DFT results

Crystal & Space group & System & Method & Remark & Result & experiment \\
\hline
Al$_3$In$_4$P$_6$Sb & P1 & substitutional selenium impurity at the phosphorus site (SeP) (site 1 of 6), site fraction 1/12 & DFT-r2SCAN & - & theoretical widest DOS gap near the Fermi level E$_F$ 1.362 eV; theoretical E$_{LUMO}$ − E$_{HOMO}$ 0.000 eV & - \\
F$_3$Lu & Pm$\bar{3}$m & substitutional calcium impurity at the lutetium site (CaLu), site fraction 1/8 & DD-RSH-CAM & doubtful: the run may have ended in a false, metastable or unconverged electronic or spin state & theoretical widest DOS gap near the Fermi level E$_F$ 10.65 eV; theoretical E$_{LUMO}$ − E$_{HOMO}$ 0.000 eV; total spin magnetic moment of the cell 1 Bohr magnetons; largest local spin magnetic moment μ$_{spin}$ 0.263 Bohr magnetons & - \\
Al$_2$As$_3$In$_2$P & P3m1 & neutral arsenic on the indium site (AsIn) (site 2 of 2), 32-atom supercell, referenced to the pure elements & PET-OMat-S (machine-learned potential) & - & formation energy E$_f$ 1.26 eV & - \\
AlN$_5$Sc$_2$Y$_2$(100) & C2/m & d$_{slab}$ = 14.1 Å & DFT-r2SCAN & - & electron affinity χ 2.75 eV & - \\
Cu$_2$Si$_2$Sr & I4/mmm & substitutional lithium impurity at the copper site (LiCu), site fraction 1/10 & DFT-r2SCAN & - & electronic density of states near the Fermi level (within about 0.4 eV) 0.321 states/eV per atom & - \\
Ga$_2$MgY$_2$(100) & P4/mbm & d$_{slab}$ = 3.7 Å & DFT-r2SCAN & - & theoretical electronic band gap 0.00 eV & - \\
Cd$_3$ClI$_2$Sb & Pm & - & AM05 & - & theoretical widest DOS gap near the Fermi level E$_F$ 0.652 eV; theoretical E$_{LUMO}$ − E$_{HOMO}$ 0.652 eV & - \\
AgGa2Se4 & I-4 & Al substituting for Ga (site 1 of 2), 1 in 10 & vdW-DF3-opt2 & doubtful: it includes the strain energy of another functional's geometry & ΔE$_{sub}$ -0.71 eV & - \\
As$_3$Ba$_4$Hg$_2$P & Cm & - & DFT-r2SCAN & - & cell volume per atom 32.3 Å³ per atom & - \\
In7GaAs8 & Cmm2 & - & DFT-HSE06 & - & theoretical widest DOS gap near the Fermi level E$_F$ 0.442 eV; theoretical E$_{LUMO}$ − E$_{HOMO}$ 0.442 eV & - \\
LaRuCoB2 & I-4m2 & - & DFT-PBEsol & - & lowest ω$_{opt}$(Γ) (< 0 if imaginary) 104.9 cm⁻¹ & - \\
alpha-NbO$_2$ & - & neutral vacancy on the oxygen sublattice (VO) (site 2 of 4), 48-atom supercell, O-rich conditions & DFT-PBEsol & doubtful: the cell isn't fully relaxed & formation energy E$_f$ 5.84 eV & - \\
Mg2Pb2S3Se & Pm & neutral Se-on-S antisite (site 3 of 3), 32-atom cell & HISS & - & theoretical widest DOS gap near the Fermi level E$_F$ 1.424 eV; theoretical E$_{LUMO}$ − E$_{HOMO}$ 1.424 eV & - \\
BCaN$_3$Sr$_2$(110) & P4/mmm & d$_{slab}$ = 5.2 Å & HISS & - & theoretical electronic band gap 2.09 eV & - \\
SnSe2 & R-3m & sheet, 3 layers & HSE06+D3 & - & electron affinity χ 5.27 eV & SnSe2 (P-3m1): electron affinity = 5.18 eV (n-type) \\
Co$_2$Fe$_3$Mn$_2$ & - & (110) surface slab, ~11 Å thick, indexed on the ordered crystal's axes, outermost Co replaced by Pt & DFT-PBEsol & doubtful: the cells may be in different spin or electronic states, so their differences needn't come from the stated change & work function 4.94 eV & - \\